VNi2Te6 (C2/m) was studied in rVV10, where its shortest distance from Te to its first shell of neighbours equals 2.583 Å and its longest distance from Te to its first shell of neighbours equals 2.759 Å. W3Se4STe (Cm, monoclinic) was studied in r2SCAN+D3(BJ), where its shortest distance from Te to its first shell of neighbours equals 2.714 Å and its longest distance from Te to its first shell of neighbours equals 2.715 Å.